Calculated properties

BLYP gives a (100)-oriented surface of RuIr2Co [No. 139] (thickness t = 3.7 Å) (remark: doubtful: it includes the strain energy of another functional's geometry) a surface energy γ of 2.3 J/m2.
PET-OMat-S (machine-learned potential) gives a (001)-oriented surface of NbCoGe [No. 62] (thickness t = 10.6 Å) a surface energy γ of 2.4 J/m2.
HSE06 predicts that a (10-11)-oriented surface of AlB2-type hafnium diboride (thickness t = 10.6 Å) (remark: doubtful: it includes the strain energy of another functional's geometry) has a surface energy γ of 3.2 J/m2.
PET-OMat-S (machine-learned potential) predicts that a (001)-oriented surface of ordered VTa0.5Nb0.5O4 [No. 71] (thickness t = 10.0 Å) has a surface energy γ of 0.5 J/m2.
PET-OMat-S+D3(BJ) (machine-learned potential) predicts that the (100) surface of ScCuSSe [C2/m] (12.4 Å film) has a surface energy γ of 0.6 J/m2.
HISS+SOC gives the (010) surface of Hf2RuPdBi2 [I-42d] (4.5 Å film) (remark: doubtful: it includes the strain energy of another functional's geometry) a surface energy γ of 1.3 J/m2.
PBEsol predicts that a (11-20)-oriented surface of LaRuSbO6 [No. 149] (thickness t = 5.3 Å) (remark: doubtful) has a surface energy γ of 0.9 J/m2.
rMS-RPBEl predicts that the (110) surface of FePd2Au [P4/mmm] (7.8 Å film) (remark: doubtful: it includes the strain energy of another functional's geometry) has a surface energy γ of 1.5 J/m2.
r2SCAN+D3(BJ)-ATM predicts that a (11-20)-oriented surface of HgAlSCl [No. 156] (thickness t = 5.4 Å) has a surface energy γ of 0.3 J/m2.
HSE06 predicts that the (001) surface of CoCu3Sn6 [P21/c] (13.7 Å film) (remark: doubtful: it includes the strain energy of another functional's geometry) has a surface energy γ of 0.8 J/m2.
vdW-DF gives a (001)-oriented surface of Hf3Ni2Zn9 [No. 71] (thickness t = 10.9 Å) (remark: doubtful: it includes the strain energy of another functional's geometry) a surface energy γ of 1.7 J/m2.
r2SCAN gives a (0001)-oriented surface of MgPd4Sn2 [No. 166] (thickness t = 14.5 Å) a surface energy γ of 0.7 J/m2.